We ran DFT-LDA on Pca2₁ ZrO2 with 3.12% Ca on cation sites, compensated by vacancies on 1.56% of O sites (uniform switching through the tetragonal structure, (001) film, ε_biax = -1%, one quasirandom Zr31CaO63 cell) (remark: not checked against measurements) and found that its switching barrier is 28.1 meV per formula unit, its energy of the reversed state relative to the start, with the dopants left in place is 14.9 meV per formula unit and its spontaneous polarization (half the charge switched along c) is 53.2 μC/cm². We ran DFT (PBEsol) on Pca2₁ HfO2 with 3.12% Mg on cation sites, compensated by vacancies on 1.56% of O sites ((111) film, biaxial strain ε = +1%, one Hf31MgO63 quasirandom cell, lowest-lying unconstrained +P to −P path found, 32 f.u.) (remark: not checked against measurements) and found that its switching barrier is 54.5 meV per formula unit. We ran r2SCAN meta-GGA on ZrO2:Ce (Pca2₁, Ce on 6.25% of cation sites) (uniform switching through the tetragonal structure, (001) film, ε_biax = -1%, one quasirandom Zr30Ce2O64 cell) (remark: not checked against measurements) and found that its switching barrier is 34.0 meV per formula unit, its energy of the reversed state relative to the start, with the dopants left in place is 2.7 meV per formula unit and its spontaneous polarization (half the charge switched along c) is 52.4 μC/cm². We ran DFT (PBEsol) on ZrO2:Ti (Pca2₁, Ti on 6.25% of cation sites) (Zr30Ti2O64 SQS (one configuration), (111) film strained biaxially by +2%, collective polarization reversal, anions crossing the cation planes, Pbcm-mediated) (remark: not checked against measurements) and found that its switching barrier is 146.8 meV per formula unit, its energy of the reversed state relative to the start, with the dopants left in place is 4.7 meV per formula unit and its spontaneous polarization (half the charge switched along c) is 73.4 μC/cm².